Simulation summary

When a shorted capacitor of monoclinic (P21/c) Hf0.5Zr0.5O2 (001) between Ti-ended TiN(111) electrodes (8 cation planes thick, ordered alloy, clamped to the polar phase's lattice, twofold axis a along the polar phase's long axis, rock-salt TiN strained to fit the film, abrupt single-domain model) is calculated with r2SCAN+rVV10 (remark: not checked against measurements), the minimum in-plane principal strain applied to the electrode to match the film (positive for tension) is 1.2 % and the max. principal electrode strain for lattice matching to the film (tensile > 0) is 1.4 %.
When the reaction SnH$_{2}$I$_{2}$(g) + e⁻ → SnH$_{2}$I⁺(g) + I(g) + 2e⁻ is calculated with ωB97M-V//ωB97X-D3(BJ) (remark: not checked against measurements), the thermodynamic threshold energy at 0 K is 10.12 eV.
When the W-substituted Σ5 (310)[001] STGB (Ru site) of CsCl-type RuAl (3.55 solute atoms per nm²) is calculated with r2SCAN + Landauer transport (remark: this method missed its lab check on pure metals' clean boundaries; may not be converged), the increase in resistance-area product over the clean boundary is 1.08 fΩ m², the Sharvin-corrected specific resistance is 3.48 fΩ m², the 1 − T̄ (T̄ = mean electron transmission probability) is 81.9 % and the G/A (Landauer) is 0.2356 ×10¹⁵ S/m².
We ran DD-RSH-CAM on a Co-on-Y substitution ($\mathrm{Co_{Y}}$) in YAl$_{3}$N$_{4}$ in Cm (an ordered alloy) (remark: less sure for a partly filled d or f shell; the carriers may be the host's own; a charge may not be stable; this method missed its lab check) and found that its (3+/1+) charge transition level above the VBM is 0.52 eV and its (3+/1+) charge transition level below the CBM is 3.75 eV.
When the reactant complex of the gas-phase insertion CuI + SiH2 → Cu(SiH2I) (singlet) is calculated with ωB97X-D3(BJ), the Cu–I distance (bond broken in the reaction) is 2.39 Å, the Mayer bond order of the Cu–I bond broken in the reaction is 1.03, the Cu-Si internuclear distance for the bond formed in going from reactants to products is 2.19 Å, the Mayer bond index of the Cu-Si bond that the reaction creates is 1.03, the Si-I internuclear distance for the bond formed in going from reactants to products is 4.58 Å and the Mayer bond index of the Si-I bond that the reaction creates is 0.08.
We ran PBEsol on rescaled r2SCAN geometries on a freestanding 0.23-nm-thick (111)-oriented thin film of TiAl in P4/mmm (indices of the four-atom cell, 1 atomic layer) (remark: not checked against measurements) and found that its per-atom excess energy E$_{exc}$ vs. bulk (0 K) is 1.704 eV/atom and its surface excess energy based on nominal area at 0 K is 1.99 J m-2.
We ran HSE06 on r2SCAN geometries on an O atom (bonded to 2 Ga and 1 Zn; to 2 Ga without the defect; 3.07 Å from the defect) at interstitial H (charge -1; as H on metal; nearest metals Zn at 1.6 Å, Ga at 2.6 Å, Zn at 2.6 Å, Zn at 3.0 Å and Ga at 3.1 Å) in amorphous gallium-zinc oxide (1:1 Ga:Zn) (remark: such values missed their lab check; a learned potential made the glass; usually not the lowest form at this charge; the sign means little, as η is near 1) and found that its C_Q(¹⁷O) is 5.18 MHz.
When an O atom (bonded to S) of intact adsorbed MeSO3H on a-Al$_{2}$O$_{3}$ (7.2 OH/nm²) (coverage 0.90 per nm²) is calculated with HSE06 ΔSCF on r2SCAN+rVV10 geometries (remark: its lab check passed, but had no case like this; one small patch, and a learned potential made the glass; the surface is metastable, as it has a lower form; at best metastable, as a reacted form is lower), the O 1s XPS peak position on a binding-energy scale zeroed at the adsorbate-free surface's vacuum level and calibrated with one measured line is 537.74 eV and the O 1s chemical shift referenced to the substrate's own O 1s line is 1.75 eV.
When the 180° domain wall on the (31-40) plane in wurtzite AlN (an IDB* with a kink every 3½ cells, whose step moves those kinks, at +4% biaxial strain across the polar axis) is calculated with HSE06 on r2SCAN+rVV10 geometries (remark: not checked against measurements), the wall energy is 223.9 mJ/m² and the barrier to domain-wall propagation by one step, whole wall moving together is 92.9 mJ/m².
When the reaction O-H* + HfCl4 → O-HfCl3* + HCl at a full inhibitor layer of butylphosphonic acid (bound by BuPO3H2 + OH* → PC4H10O3* + H2O; 0.7 per nm²) on methylated amorphous SiO$_{2}$ with 2.8 Si-CH$_{3}$/nm² and 1.4 OH/nm² (model of SiOCH) (1.45 nm² cell, gas at 10 Pa) is calculated with transition-state theory on HSE06-D3(BJ)//r2SCAN+rVV10 (remark: not checked against measurements; one patch of a glass that a learned potential made; the slab may have a lower form; with estimated vibrations), the log10 of the net turnover frequency in s⁻¹ at 150 °C, neglecting competing reactions is -8.9, the log10 of the net turnover frequency in s⁻¹ at 250 °C, neglecting competing reactions is -4.7 and the log10 of the net turnover frequency in s⁻¹ at 350 °C, neglecting competing reactions is -1.9.
When antimony on the niobium sublattice at the γ$_{us}$ configuration for (110) slip by 1/2[1-11] in Nb in Im-3m is calculated with PBEsol on r2SCAN geometries (remark: not checked against measurements), the segregation energy at the site closest to the fault plane (negative = bound) is -0.071 eV.
When the C interstitial ($\mathrm{C_{i}}$) in monoclinic ZrO$_{2}$ in P2$_{1}$/c (charge -1, spin 1/2, about C1 symmetry, nucleus: O with 3 Zr at 2.06 to 2.10 Å, 3.58 Å from the atom with the most spin) is calculated with HSE06 hybrid DFT (remark: this charge is never the stable one), the p-projected spin magnetization within the atom's PAW sphere is 0.013 electrons.